baddeleyite-type HfO2, As_O center, 3-fold Hf-coordinated O site, mean distance 2.08 Å, total magnetic moment 0 μB for q = +3 and 1 μB for q = +2, metastable configuration for q = +3 by DD-r2SCAN (remark: it has rearranged away from the named sites; one charge is never the lowest (negative U); such values missed their lab check) → emission bandwidth at 0 K for electron capture by a center of charge +3 0.45 eV